Simulation summary

## InAlP2 in P3m1
PBEsol results
density: 3.708 g/cm³
mean distance to the nearest neighbour: 2.412 Å
lattice constant a: 3.999 Å
lattice constant c: 6.588 Å
mean distance from the In site to its 4 nearest neighbours: 2.512 Å

## ordered AlP0.5As0.5 in No. 115
LDA results
density: 3.118 g/cm³
mean distance to the nearest neighbour: 2.387 Å
lattice constant a: 3.919 Å
lattice constant c: 5.542 Å
mean distance from the Al site to its 4 nearest neighbours: 2.400 Å